First-principles data

hexagonal CrMoCN [P-6m2], (11-20) surface, 6.9 Å film by DFT (PBEsol) (remark: doubtful) -> mean distance to the nearest neighbour 1.976 Å, distance between the film's outermost nuclei 5.357 Å, shortest distance between two atoms 1.863 Å
Ir (iridium), (001) surface, 9.6 Å film by DFT (PBEsol) -> mean distance to the nearest neighbour 2.647 Å, distance between the film's outermost nuclei 7.490 Å, shortest distance between two atoms 2.632 Å
BN (boron nitride), film, in (110) orientation,, about 8 Å thick, with Al for the outermost B by DFT (PBEsol) -> mean distance to the nearest neighbour 1.598 Å, height between the outermost atoms 6.922 Å, distance from a replaced site to the nearest atom of the rest of the film 1.806 Å
TiN (titanium nitride), (110) surface, 5.9 Å film by DFT (PBEsol) -> mean distance to the nearest neighbour 1.997 Å, distance between the film's outermost nuclei 4.399 Å, shortest distance between two atoms 1.959 Å
orthorhombic TiSiO4 (titanium orthosilicate) [Cmmm], (100) surface, 6.3 Å film by DFT (PBE) -> mean distance to the nearest neighbour 1.762 Å, distance between the film's outermost nuclei 5.931 Å, shortest distance between two atoms 1.656 Å
FeB-type titanium monosilicide [Pnma], (100) surface, 9.6 Å film by DFT-LDA -> mean distance to the nearest neighbour 2.426 Å, distance between the film's outermost nuclei 8.016 Å, shortest distance between two atoms 2.355 Å
monoclinic CuGaSSe [Cc], (010) surface, 15.4 Å film by DFT (PBEsol) -> mean distance to the nearest neighbour 2.295 Å, distance between the film's outermost nuclei 14.09 Å, shortest distance between two atoms 2.192 Å
MgCdS2 [P4/mmm], (110) surface, 8.0 Å film by DFT (PBEsol) -> mean distance to the nearest neighbour 2.600 Å, distance between the film's outermost nuclei 5.532 Å, shortest distance between two atoms 2.485 Å
HfTaSe2Te2 [Pm], sheet, 1 layer by PBE+D3(BJ) -> mean distance to the nearest neighbour 2.684 Å, height between the outermost atoms 3.473 Å, lattice constant a 3.665 Å, lattice constant b 6.361 Å
monoclinic Al5InAs6 [Cm], (010) surface, 18.3 Å film by DFT (PBEsol) -> mean distance to the nearest neighbour 2.463 Å, distance between the film's outermost nuclei 17.07 Å, shortest distance between two atoms 2.425 Å
beta-tin nitride [P6_3/m], (0001) surface, 8.7 Å film by DFT (PBE) -> mean distance to the nearest neighbour 2.026 Å, distance between the film's outermost nuclei 7.684 Å, shortest distance between two atoms 1.968 Å
GaAlSb2 [R3m], (11-20) surface, 4.3 Å film by DFT (PBEsol) -> mean distance to the nearest neighbour 2.613 Å, distance between the film's outermost nuclei 2.788 Å, shortest distance between two atoms 2.601 Å
trigonal MoCrC2 [P-3m1], (10-10) surface, 7.3 Å film by DFT (PBEsol) (remark: doubtful) -> mean distance to the nearest neighbour 2.010 Å, distance between the film's outermost nuclei 5.923 Å, shortest distance between two atoms 1.935 Å
rhombohedral RhCo [R-3m], (11-20) surface, 7.9 Å film by DFT (PBE) -> mean distance to the nearest neighbour 2.484 Å, distance between the film's outermost nuclei 6.521 Å, shortest distance between two atoms 2.399 Å
orthorhombic TiSnSe4 [Imma], (110) surface, 5.2 Å film by DFT (PBEsol) -> mean distance to the nearest neighbour 2.483 Å, distance between the film's outermost nuclei 3.573 Å, shortest distance between two atoms 2.388 Å
monoclinic VCr2Se2Te4 [C2/m], 2D sheet, 2 layers by rVV10 -> mean distance to the nearest neighbour 2.596 Å, height between the outermost atoms 9.991 Å, mean spacing of the layers 6.404 Å
rock salt indium nitride [Fm-3m], (001) surface, 11.8 Å film by DFT (PBE) -> mean distance to the nearest neighbour 2.331 Å, distance between the film's outermost nuclei 9.364 Å, shortest distance between two atoms 2.326 Å
monoclinic YTaO4 (yttrium tantalate) [P2_1/c], (001) surface, 3.8 Å film by DFT (PBE) -> mean distance to the nearest neighbour 1.952 Å, distance between the film's outermost nuclei 3.248 Å, shortest distance between two atoms 1.835 Å
hexagonal TaCu [P-6m2], (11-20) surface, 9.8 Å film by DFT (PBE) -> mean distance to the nearest neighbour 2.604 Å, distance between the film's outermost nuclei 8.146 Å, shortest distance between two atoms 2.496 Å
orthorhombic WMn [Cmmm], (010) surface, 8.6 Å film by DFT (PBEsol) -> mean distance to the nearest neighbour 2.553 Å, distance between the film's outermost nuclei 6.421 Å, shortest distance between two atoms 2.552 Å
monoclinic Te2Se [C2], (100) surface, 14.4 Å film by DFT (PBEsol) -> mean distance to the nearest neighbour 2.656 Å, distance between the film's outermost nuclei 12.81 Å, shortest distance between two atoms 2.586 Å
HfZr2Ti2N5 [I4/mmm], (110) surface, 8.9 Å film by DFT (PBE) -> mean distance to the nearest neighbour 2.129 Å, distance between the film's outermost nuclei 6.896 Å, shortest distance between two atoms 2.006 Å
Ba2YNbO6 [Fm-3m], (110) surface, 6.0 Å film by DFT (PBE) -> mean distance to the nearest neighbour 2.124 Å, distance between the film's outermost nuclei 5.205 Å, shortest distance between two atoms 1.835 Å
Hf2NP [R-3m], (11-20) surface, 5.1 Å film by DFT (PBE) -> mean distance to the nearest neighbour 2.324 Å, distance between the film's outermost nuclei 4.108 Å, shortest distance between two atoms 2.198 Å
NiCu2, film, in (111) orientation,, about 13 Å thick, with Ta for the outermost Cu by DFT (PBE) -> mean distance to the nearest neighbour 2.376 Å, height between the outermost atoms 11.32 Å, distance from a replaced site to the nearest atom of the rest of the film 2.384 Å
rhombohedral TlIn [R-3m], (10-10) surface, 7.0 Å film by DFT (PBE) -> mean distance to the nearest neighbour 3.343 Å, distance between the film's outermost nuclei 5.937 Å, shortest distance between two atoms 3.311 Å
La2Co3 [Cmce], (110) surface, 8.5 Å film by DFT (PBEsol) -> mean distance to the nearest neighbour 2.412 Å, distance between the film's outermost nuclei 7.919 Å, shortest distance between two atoms 2.239 Å
orthorhombic Cd2SSe [Pmn2_1], (100) surface, 8.4 Å film by r2SCAN meta-GGA -> mean distance to the nearest neighbour 2.525 Å, distance between the film's outermost nuclei 6.946 Å, shortest distance between two atoms 2.477 Å
Hf2Ta3 [C2/m], (100) surface, 13.8 Å film by DFT-LDA -> mean distance to the nearest neighbour 2.752 Å, distance between the film's outermost nuclei 12.03 Å, shortest distance between two atoms 2.681 Å
NaZnF3 [Pnma], (001) surface, 8.1 Å film by DFT (PBEsol) -> mean distance to the nearest neighbour 2.044 Å, distance between the film's outermost nuclei 7.183 Å, shortest distance between two atoms 1.894 Å
orthorhombic GeSiO4 [C222_1], (110) surface, 10.2 Å film by DFT (PBE) -> mean distance to the nearest neighbour 1.678 Å, distance between the film's outermost nuclei 6.937 Å, shortest distance between two atoms 1.641 Å
YInTeSe [R3m], (11-20) surface, 8.4 Å film by DFT (PBEsol) -> mean distance to the nearest neighbour 2.862 Å, distance between the film's outermost nuclei 6.719 Å, shortest distance between two atoms 2.697 Å